Formula	Symmetry	Theory	Remark	Result
Lu$_2$TiNbC$_4$ (lutetium titanium niobium carbide)	P2/m, #10	a learned potential, quasi-harmonic to first order, on a structure that the potential relaxed and DFT didn't	-	orientationally averaged coefficient of linear thermal expansion α at 300 K from a machine-learned interatomic potential 7.1 ppm/K; mean linear thermal expansion coefficient from 300 to 1000 K predicted by a machine-learning potential 8.3 ppm/K; thermodynamic Grüneisen parameter at 300 K computed with a machine-learned interatomic potential 1.72; (∂P/∂T)_V at 300 K from a machine-learned interatomic potential 4.44 MPa/K
vacancy-ordered double perovskite cesium hexabromoplatinate(IV)	-	r²SCAN+rVV10	-	magnetic moment 0.00 μ_B/atom
FeSi-type AuBe	-	r²SCAN, for the best-conducting or the mean polarisation	above a zero of ε1 at 0.79 eV that is too damped to count	energy of the first plasmon for the polarisation of highest conductivity or averaged over polarisations 15.60 eV
Nb$_2$N$_3$ (niobium nitride)	P$\bar{4}$m2, #115	r²SCAN, from the optical spectrum	-	ω$_p$,intra 3.71 eV